{"compound": "K2RhNp3O12", "space_group": "P1", "method": "r2SCAN+U", "magnetization M [μB/atom]": 0.11}
{"compound": "CsPdPaTe3", "space_group": "P21/m", "method": "r2SCAN+rVV10", "magnetization M [μB/atom]": 0.04}
{"compound": "CsAg2SnCl8", "space_group": "P-1", "method": "r2SCAN+rVV10", "magnetization M [μB/atom]": 0.00}
{"compound": "Ba2Ru3O8", "space_group": "C2/m", "method": "r²SCAN", "magnetization M [μB/atom]": 0.00}